compound; symmetry; system; method; remark; result
AuAg4; R-3m; (10-11) surface, 7.4 Å film; HSE12s; doubtful: it includes the strain energy of another functional's geometry; surface formation energy 0.87 J/m2
MnNi2Al3; P4/mmm; -; MACE-MPA-0 (machine-learned potential); -; average volume per atom 12.4 Å^3/atom
YInSe3; R3m; -; rVV10; -; average volume per atom 29.5 Å^3/atom
rhombohedral BaBiO3; R-3, #148; Ga substitutional on Bi (Ga_Bi) (site 1 of 2), sublattice concentration 1/6; PBEsol; -; D(E) averaged from about 0.4 eV below to about 0.4 eV above EF 0.098 states/eV per atom